Calculated properties

HfZrGa2(110) surface (I41md, #109), slab thickness = 8.1 Å by TM (remark: doubtful: it includes the strain energy of another functional's geometry) -> surface formation energy 2.06 J m-2
NbCoGe(010) surface (Pnma, #62), slab thickness = 3.7 Å by r²SCAN+rVV10 -> surface formation energy 2.56 J m-2
SrFeRhAs2(100) surface (I-4m2, #119), slab thickness = 4.0 Å by PET-OMat-S (machine-learned potential) -> surface formation energy 0.86 J m-2
BaCa2Sn(001) surface (Cmcm, #63), slab thickness = 13.5 Å by PBEsol -> surface formation energy 0.62 J m-2
MgZn3Se3Te(11-20) surface (P3m1, #156), slab thickness = 8.2 Å by HISS (remark: doubtful: it includes the strain energy of another functional's geometry) -> surface formation energy 0.33 J m-2
L12 VPd3(111) surface, slab thickness = 8.9 Å by HSE06 (remark: doubtful: it includes the strain energy of another functional's geometry) -> surface formation energy 1.22 J m-2
RhCo2Ni (I4/mmm), (100) surface, 3.6 Å film by r2SCAN -> surface formation energy 2.26 J m-2
Cs2SnHgBr6(10-10) surface (R-3, #148), slab thickness = 9.2 Å by LDA (remark: doubtful: it includes the strain energy of another functional's geometry) -> surface formation energy 0.18 J m-2
BaAu2GeTe4(010) surface (I222, #23), slab thickness = 11.9 Å by PBEsol -> surface formation energy 0.21 J m-2
Ag3Cu(001) surface (P4/nmm, #129), slab thickness = 15.3 Å by vdW-DF-C09 (remark: doubtful: it includes the strain energy of another functional's geometry) -> surface formation energy 1.41 J m-2
zinc-blende boron phosphide(110) surface (F-43m, #216), slab thickness = 14.4 Å by r²SCAN+rVV10 (remark: doubtful: it includes the strain energy of another functional's geometry) -> surface formation energy 2.31 J m-2
monoclinic Y2O3 (C2/m), (001) surface, 5.6 Å film by HSE06 -> surface formation energy 1.93 J m-2; vs measured: Y2O3 (monoclinic, C2/m): mean surface energy 2.78 J/m² (surface enthalpy)